interstitial C near the interface of SiO2 on 4H-SiC(1-100), 1.0 Å into the amorphous SiO2 from interface 2, bonded to 1 C + 3 Si at charge +2, bonded to 1 C + 2 Si at charge -2
functional: TASK
remark: one site in one model; includes a wider rearrangement of the stack; the defect moves or rebonds away from this site; not converged with the cell's size; its depth differs with its charge; the same calculation in HSE06 missed its lab check
U_eff (q = +1): -0.36 eV
U_eff (q = -1): -0.51 eV